First-principles data

According to rev-vdW-DF2, Si-precovered Mo(110) (14.3 Si per nm²) with adsorbed SiBr (1.12 nm² of surface per periodic cell) has a net Bader charge on the adsorbate of 0.03 e, a work function change on adsorption of -0.05 eV and a highest harmonic wavenumber of the adsorbate of 466 cm-1.

According to r2SCAN meta-GGA, an In atom (with a share of the trapped electrons; neighbours O at 2.11, 2.16 and 2.19 Å; nearest metal In at 2.77 Å; 4.14 Å from the defect) at interstitial H (charge -1; as a hydroxyl; nearest metals In at 2.4 Å, In at 2.5 Å, In at 2.6 Å, Ga at 2.9 Å and In at 2.9 Å) in non-crystalline In-Ga oxide of metal composition In:Ga = 3:1 (remark: such values missed their lab check, which had only other elements; a learned potential made the glass; it may ionize in a larger cell; metals trap two of the electrons, and in HSE06 such forms are almost never as stable as charge +1) has a quadrupole coupling C_Q of ¹¹⁵In of -463 MHz and a field-gradient asymmetry η of 0.19.

According to ωB97M-V/SMD//B3LYP-D4 with no outer waters, aqueous P2O7⁴⁻ (singlet; ligand, in any protonation state: pyrophosphate) has an intrinsic atomic orbital charge on the most negative donor atom of -1.22 e.

At the HSE06 + Boltzmann transport with a constant mean free path level, Ni3Sn-type La3Al [P63/mmc] (r2SCAN structure) (remark: the same calculation in r2SCAN missed its lab check; a component's sign depends on the scattering that is assumed) shows an ordinary weak-field Hall coefficient at 295 K (negative if electron-like) (field along a) of -0.331 ×10⁻¹⁰ m³/C, an ordinary weak-field Hall coefficient at 295 K (negative if electron-like) (field along c) of -2.92 ×10⁻¹⁰ m³/C and an ordinary weak-field Hall coefficient at 295 K (negative if electron-like) (averaged over directions) of -1.19 ×10⁻¹⁰ m³/C.

According to RPBE on r2SCAN+rVV10 geometries, a shorted capacitor of wurtzite Al0.67Sc0.33N (0001) between C-ended TaC(111) electrodes (8 cation planes thick, ordered alloy with zigzag chains of the rarer cation, rock-salt TaC strained to fit the film, abrupt single-domain model) (remark: not checked against measurements) has an out-of-plane electric field in the film (negative if it opposes the polarization) of 2.1 MV/cm.

According to HSE06 + transition-state theory with a kT/h prefactor, an N(Si)2 dangling-bond defect near the interfaces of Si<sub>3</sub>N<sub>4</sub> with the polar faces of GaN (2.4 Å into the amorphous Si3N4 from interface 2, the N face, (000-1), of GaN against Si3N4, total charge +1, reaction: N-H + H on an anion → bare N + H2) (remark: one path at one site in one model; the atom ends bonded to another, not bare; not checked against measurements) has a log10 of the zero-point-corrected reverse rate per second (at 125 °C) of 1.0 and a log10 of the zero-point-corrected reverse rate per second (at 400 °C) of 6.1.

According to r2SCAN+rVV10 on rev-vdW-DF2 geometries, an ordered monolayer of the phosphonic acid C2H7O3P (R-PO(OH)2 → RPO3H* + H*, R = ethyl, H* on a surface anion) on HfO<sub>2</sub>(001) (monoclinic, clean surface) (surface density 3.79 molecules per nm², 1 in each cell) (remark: this kind of calculation missed its lab check; such changes were mostly too negative) has a change in work function on coating (the step in the vacuum level, with no band bending) of -1.64 eV.

According to B2GP-PLYP-D3(BJ)//ωB97X-D3(BJ), gaseous SbH2Me (name: dihydrido(methyl)antimony) (remark: not checked against measurements) has a vertical ionization energy of 9.17 eV and an adiabatic ionization energy of 8.64 eV.

According to transition-state theory on rev-vdW-DF2//r2SCAN+rVV10, the reaction RuCp2 → C10H9Ru* + H* (by C-H scission, with the H going to the surface's N; RuCp2 = bis(cyclopentadienyl)ruthenium) at a full inhibitor layer of trimethoxy(propyl)silane (bound by Si(nPr)(OMe)3 → SiC5H13O2* + CH3O*; 1.7 per nm²) on TiN (100), bare (1.78 nm² supercell, gas pressure 10 Pa) (remark: not checked against measurements; the product can fall back, so it assumes a further step that takes 1 s; with estimated vibrations) has a log10 of the net rate per site in s⁻¹, ignoring competing reactions (150 °C) of -29.6, a log10 of the net rate per site in s⁻¹, ignoring competing reactions (250 °C) of -26.3 and a log10 of the net rate per site in s⁻¹, ignoring competing reactions (350 °C) of -24.0.

According to scalar-relativistic r2SCAN, the isolated neutral Si–K diatomic system (lowest-energy state found, with respect to the isolated atoms) (remark: not checked against measurements) has an interaction energy (0.15 Å apart) of 9539.5 eV, an interaction energy (0.2 Å apart) of 5486.3 eV, an interaction energy (0.25 Å apart) of 3455.3 eV, an interaction energy (0.3 Å apart) of 2356.8 eV, an interaction energy (0.35 Å apart) of 1706.2 eV and an interaction energy (0.4 Å apart) of 1220.4 eV.

According to one-shot HSE06 on r2SCAN+rVV10 orbitals and geometries, a free-standing (011) film of 8 cation layers cut from polar orthorhombic (Pca21) ZrO2 (polar axis c, in-plane lattice relaxed, with areas as cut, with 1 × (OH⁻ added on the positive face and H⁺ added on the negative face) per 38 Å² cell) (remark: not checked against measurements; sensitive to the arrangement of H; the k-mesh can miss a band edge) has an electron affinity (from the bulk band edge, polarization's positive face) of 2.29 eV and an electron affinity (from the bulk band edge, polarization's negative face) of 1.44 eV.

According to r2SCAN+rVV10, a free-standing (001) film of 6 cation layers cut from monoclinic (P21/c) Hf0.5Zr0.5O2 (Hf and Zr in alternate planes, with 1 NH3 taken up on each face per 27 Å² cell) (remark: the same calculation in HSE06 missed its lab check; sensitive to the arrangement of H; the k-mesh can miss a band edge) has an ionisation energy (from the bulk band edge, face with the higher vacuum level) of 6.58 eV and an ionisation energy (from the bulk band edge, face with the lower vacuum level) of 6.43 eV.

According to PBEsol on r2SCAN geometries, ruthenium diffusing by the vacancy mechanism in MoN [Pnma] (substituting for Mo, with an Mo vacancy partner, cell setting b < c < a) (remark: the same calculation in r2SCAN missed its lab check; the perfect host can distort, which makes this less sure; a lower path may be missing) has an activation energy of diffusion at a fixed vacancy concentration of 2.88 eV.

At the ωB97X-D3(BJ) level, the oxidative addition IrCl3(g) + NH3(g) → IrH(NH2)Cl3(g) (remark: a ground state's spin is unsure) shows a reaction entropy at 298 K and 1 bar of -164.1 J/(mol K) and a zero-point contribution to the reaction enthalpy of 3.8 kJ/mol.

According to HSE06 hybrid DFT, a pair made of a missing beryllium atom and copper replacing beryllium in wurtzite BeO [P6<sub>3</sub>mc] (in the most stable geometry along its diffusion pathway) (remark: a rival form or path lies close; the supercell may bias an open shell's anisotropy; not checked against measurements) has a lowest principal value of the elastic dipole (positive if it expands the crystal) (charge -2, Fermi level at the valence band top) of 7.7 eV, a middle principal value of the elastic dipole (positive if it expands the crystal) (charge -2, Fermi level at the valence band top) of 23.4 eV and a highest principal value of the elastic dipole (positive if it expands the crystal) (charge -2, Fermi level at the valence band top) of 25.6 eV.

At the r2SCAN meta-GGA level, an extra In atom in amorphous SiO2 of ordinary density, built by bond switching (charge +2, Fermi level at mid-gap, mean over cells' lowest sites) (remark: not checked against measurements; the glass is a bond-switching model) shows a solution energy (against bulk In) of 3.71 eV and a solution energy (against a free In atom) of 1.31 eV.

According to r2SCAN meta-GGA, a Zn atom (bonded to 3 O; to 4 O without the defect; 2.56 Å from the defect) at an O vacancy holding one H (charge +1; as H on metal; the missing O was bonded to 1 Ga and 3 Zn; nearest metals Ga at 1.7 Å, Zn at 2.0 Å, Zn at 2.3 Å, Zn at 2.6 Å and Ga at 3.8 Å) in low-density a-InGaZnO<sub>4</sub> (ρ = 4.75 g/cm³) (remark: such values missed their lab check; a learned potential made the glass) has a quadrupole coupling C_Q of ⁶⁷Zn of 58.0 MHz and a field-gradient asymmetry η of 0.43.

At the RPBE//rev-vdW-DF2 level, Si2H6 adsorbed on Si-terminated NiSi2(111) precovered with 3.3 acac per nm² (1.54 nm² cell, acac: acetylacetonate) (remark: the same calculation in rev-vdW-DF2 missed its lab check on clean surfaces; the clean surface's cell may differ in width) shows a change in adsorption energy from the clean surface (positive if weaker) of -0.23 eV.

At the transition-state theory on HSE06-D3(BJ)//r2SCAN+rVV10 level, MoO2Cl2 adsorbed on a full inhibitor layer of butylphosphonic acid (bound by BuPO3H2 + OH* → PC4H10O3* + H2O; 3.4 per nm²) on amorphous TiO<sub>2</sub> with 4.1 OH per 100 Å² of surface (cell footprint 1.46 nm²) (remark: not checked against measurements; one patch of a glass that a learned potential made; with estimated vibrations) shows a Arrhenius activation energy of molecular desorption (400 °C) of 0.69 eV, a log10 of the rate constant of molecular desorption in s⁻¹ (250 °C) of 11.2 and a log10 of the rate constant of molecular desorption in s⁻¹ (400 °C) of 12.7.

According to PW6B95-D3(BJ)//ωB97X-D3(BJ), the gas-phase reaction HfCpCl3 + Si(OH)(OSiH3)3 → Hf(OSi(OSiH3)3)CpCl2 + HCl (second reactant: a molecular model of a lone silanol; surface modeled: silica) (remark: not checked against measurements; the saddle lies below the separated products) has an activation enthalpy at 298 K (from separated reactants, singlet path) of -16.1 kJ/mol.

At the r2SCAN+rVV10//rev-vdW-DF2 level, solid BBr3 (molecular crystal, space group P63/m, 2 formula units per primitive cell) (remark: the same calculation in rev-vdW-DF2 missed its lab check on differences between like compounds; melting and decomposition are ignored; the crystal's vibrations may need more k-points) shows a log10 of the vapor pressure in Pa (-100 °C) of -1.0, a log10 of the vapor pressure in Pa (-50 °C) of 2.2, a log10 of the vapor pressure in Pa (0 °C) of 4.2, a log10 of the vapor pressure in Pa (25 °C) of 4.9 and a sublimation temperature at a vapor pressure of 1 Torr of 222 K.

According to RPBE on rescaled r2SCAN geometries, a free-standing 0.42 nm thick (110) film of IrAl [Pm-3m] (2 atomic layers) has a density of states at the Fermi level of 0.692 states/(eV atom).

According to DLPNO-CCSD(T)/CBS//B3LYP-D4 plus ωB97M-V/SMD solvation, Si–N bond cleavage by aqueous OH⁻ in the silicon nitride cluster model Si(OH)<sub>3</sub>-NH<sub>2</sub> (1 further explicit water, etchant at 1 mol/L, associative path) (remark: this method missed its lab check; in ωB97M-V/SMD it lies below a neighboring minimum, so is no barrier from that side; with so few waters the separated reactants lie too high, so the etchant seems too reactive) has a Gibbs energy of the third transition state relative to the separated reactants (H transfer, 25 °C) of -6.9 kJ/mol and a Gibbs energy of the fourth transition state relative to the separated reactants (Si-N breaks, 25 °C) of -10.2 kJ/mol.

According to r2SCAN+rVV10, zb-AlN:B with B on 2.08% of cation sites (zero pressure, one Al<sub>47</sub>BN<sub>48</sub> SQS) has a mean Bader charge of Al of 2.49 e, a mean Bader charge of B of 2.18 e and a mean Bader charge of N of -2.49 e.